Calculated properties

* gas-phase reaction S(OiPr)2 → S(OiPr) + OiPr: PBE0-D3(BJ) S-O bond length to the leaving ligand in the reactant 1.626 angstrom, summed Wiberg-Mayer bond order to the departing ligand 0.91, relaxed stretching force constant of the bond being broken 404 N/m, Q_Bader(L), L = leaving ligand, reactant geometry -0.57 e, ΔE_elec for dissociation into unrelaxed fragments 279 kJ/mol